Computed values

Compound & Space group & Theory & Plasma frequency [eV] & Rms Fermi velocity [×10⁵ m/s] & Resistivity times mean free path [×10⁻¹⁶ Ω m²] & Lowest plasma frequency [eV] & Highest plasma frequency [eV] & Resistivity times mean free path along best axis [×10⁻¹⁶ Ω m²] \\
\hline
ZnAu$_2$Ta & P4/mmm & r2SCAN meta-GGA & 7.27 & 7.38 & 7.53 & 6.02 & 7.83 & 6.51 \\
RhRu$_2$YC & P4/mmm & r2SCAN meta-GGA & 4.48 & 5.00 & 13.0 & 3.97 & 4.71 & 11.9 \\